Calculated properties

ZrTi3N4 in Cmmm was studied in r²SCAN, where its equilibrium crystal shape (ECS) elongation equals 1.03, its flatness of the minimum-surface-energy crystal shape equals 1, its Wulff-averaged surface energy equals 1.465 J m⁻², its formation energy at a particle size of 5 nm equals -1.754 eV per atom and its Wulff shape sphericity Ψ equals 0.81.

In2ZrSe3 in P21/m was studied in r2SCAN+rVV10, where its average volume per atom equals 27.1 Å^3/atom.

Within r2SCAN+rVV10, against HSE06's band edges, C on P's site in AgP15 in P-1 is found to have an acceptor level above the VBM of 0.64 eV, a distance of the deepest charge transition level from the closer band edge of 0.64 eV, a defect-related photoluminescence (PL) peak energy of 0.85 eV and a classical capture barrier height in the configuration coordinate diagram of 1.12 eV.

Cs3LaV2O8 in P-3m1 was studied in r²SCAN, where its theoretical band gap equals 3.87 eV.

Ca3GaGe3 in Imm2 was studied in r²SCAN, where its crystal density equals 4.06 g/cm³, its formation energy with respect to competing phases equals 33 meV atom⁻¹, its cohesive energy (E_coh) equals 3.63 eV per atom and its total DOS at the Fermi energy equals 0.35 per eV per atom.

epsilon-Mg23Al30 was studied in r²SCAN, where its crystal density equals 2.27 g/cm³, its formation energy with respect to competing phases equals 1 meV atom⁻¹, its cohesive energy (E_coh) equals 2.79 eV per atom and its total DOS at the Fermi energy equals 0.39 per eV per atom.

Within r2SCAN+U, NbMoO4 in Cmmm is found to have a maximum local magnetic moment of 1.70 μ_B, a magnetization of 0.00 T and an energy of the lowest non-ferromagnetic order relative to the ferromagnetic state of -69 meV per magnetic atom.

Within r²SCAN, LiErW2O8 in P2/c (remark: 4f moments left out) is found to have a magnetic moment of 0.00 μ_B/atom.

Within r2SCAN+rVV10, Mg2Sn2As3P(30-1) in C2 is found to have a surface energy per unit area of 0.82 J m⁻².

Nd2CuSn6(061) in Cmmm was studied in r²SCAN, where its surface energy per unit area equals 0.88 J m⁻².

Within GGA-PBEsol, Ca32Ti7MoN32 in P1 (remark: the magnetic order is undecided) is found to have a magnetic moment of 0.02 μ_B/atom.

Mg2Pt5Ge(221) in Cmmm was studied in r²SCAN (remark: on (221), O next to Mg and Pt, H to Pt), where its DFT-r2SCAN energy of side-by-side H2O dissociation products equals -0.82 eV.

RbNdS2 in R-3m was studied in G0W0@r2SCAN, before the exciton (remark: 4f levels left out), where its theoretical QP gap Eg (G₀W₀, no e–h interaction) equals 4.00 eV.

vanadium diselenide (VSe2) in R3m was studied in r2SCAN+rVV10, where its crystal density equals 5.63 g/cm³, its formation energy with respect to competing phases equals 5 meV atom⁻¹ and its cohesive energy (E_coh) equals 4.30 eV per atom.

Sc2CdO in R-3m was studied in HSE, where its theoretical band gap equals 0.00 eV.

Within r²SCAN, LuHg5 in Cmmm is found to have a theoretical band gap of 0.00 eV.